## TaSbO₅ (space group P1), P1 order with 67% unlike pairs
DFT (PBEsol) results
energy of formation: -2.1 eV per atom